Computed values

When Ni_{Si} in c-silicon (charge -1, spin 1/2, about Cs symmetry, nucleus: Si with 4 Si at 2.36 to 2.39 Å, 3.86 Å from the atom with the most spin, mean of 2 alike) is calculated with HSE (remark: not the lowest state that a search found; the ground state is unsure; the isotropic part lacks core polarization), the ²⁹Si HFC A_xx (principal value of smallest magnitude) is 6.25 MHz, the median-magnitude eigenvalue of A(²⁹Si) is 6.36 MHz and the largest-magnitude principal component of A(²⁹Si) is 9.04 MHz.
We ran HSE on the (V_{C}–V_{C}) defect complex in 4H-silicon carbide (4H polytype, charge +1, spin 1/2, on the hexagonal site of C and the quasi-cubic site of C, about Cs symmetry, nucleus: Si with 2 C at 2.02 to 2.03 Å and 3 Si at 2.38 to 2.64 Å, 2.62 Å from the atom with the most spin) (remark: the isotropic part lacks core polarization) and found that its ²⁹Si HFC A_xx (principal value of smallest magnitude) is 84.0 MHz, its median-magnitude eigenvalue of A(²⁹Si) is 104 MHz and its largest-magnitude principal component of A(²⁹Si) is 115 MHz.